Calculations on La2Au3Si [Fmmm, #69] with r²SCAN yield a bandwidth of hyperbolic dispersion of 0.00 eV and a mean imaginary part of the interband dielectric function from 800 to 2500 nm of 37.

With r²SCAN, we obtain for LaMg11Cu [C2/m, #12] a bandwidth of hyperbolic dispersion of 0.00 eV and a mean imaginary part of the interband dielectric function from 800 to 2500 nm of 60.

Calculations on Ca2AgGe [P4/mmm, #123] with r²SCAN yield a bandwidth of hyperbolic dispersion of 0.40 eV and a mean imaginary part of the interband dielectric function from 800 to 2500 nm of 25.

Calculations on ScNi4Si2 [P42/mnm] with r²SCAN yield a bandwidth of hyperbolic dispersion of 0.00 eV and a mean imaginary part of the interband dielectric function from 800 to 2500 nm of 43.

With r²SCAN, we obtain for LaGaGe2 [P4/mmm, #123] a bandwidth of hyperbolic dispersion of 0.00 eV and a mean imaginary part of the interband dielectric function from 800 to 2500 nm of 62.

Calculations on Au4In3Sn [Pmm2, #25] with r²SCAN yield a bandwidth of hyperbolic dispersion of 0.00 eV and a mean imaginary part of the interband dielectric function from 800 to 2500 nm of 60.

With r²SCAN, we obtain for La2RhPdP2O2 [P-4m2, #115] a bandwidth of hyperbolic dispersion of 1.25 eV and a mean imaginary part of the interband dielectric function from 800 to 2500 nm of 5.2.

With r²SCAN, we obtain for YZrCu [Cmcm, #63] a bandwidth of hyperbolic dispersion of 0.00 eV and a mean imaginary part of the interband dielectric function from 800 to 2500 nm of 44.

Calculations on Y3Te4 [Pbam, #55] with r2SCAN+rVV10 yield a bandwidth of hyperbolic dispersion of 0.29 eV and a mean imaginary part of the interband dielectric function from 800 to 2500 nm of 4.0.

Calculations on Mn2Pd4GaSn [R-3m, #166] with r²SCAN yield a bandwidth of hyperbolic dispersion of 0.00 eV and a mean imaginary part of the interband dielectric function from 800 to 2500 nm of 24.

Calculations on Y3Rh7P2 [Cmmm, #65] with r²SCAN yield a bandwidth of hyperbolic dispersion of 0.00 eV and a mean imaginary part of the interband dielectric function from 800 to 2500 nm of 39.

With r2SCAN+U, we obtain for Sr3Mn2GaO9 [P-3m1, #164] a bandwidth of hyperbolic dispersion of 0.00 eV and a mean imaginary part of the interband dielectric function from 800 to 2500 nm of 1.1.